[r2SCAN meta-GGA] Mg substitution for Si at the Σ11 (113)[1-10] symmetric tilt GB in fluorite CoSi2, Si-site substitution, d = 1.4 Å from the GB plane, GB area per solute 0.94 nm² (remark: not checked against measurements): segregation energy from a substitutional site in bulk CoSi2 (negative if bound) = -1.21 eV
[r2SCAN meta-GGA] P substituting for Co at the coincidence interface of Si-terminated CoSi2(111) with Ta-terminated WC-type TaN(0001), Co replaced by a solute atom 1.0 Å from the interface, coverage one solute per 0.86 nm², 7 and 12 surface cells matched, relative rotation 10.9°, TaN strained -2.2% and -2.2% (remark: not checked against measurements; an idealized interface, with no sites tried inside the TaN): segregation energy from a substitutional site in bulk CoSi2 (negative if bound) = 0.77 eV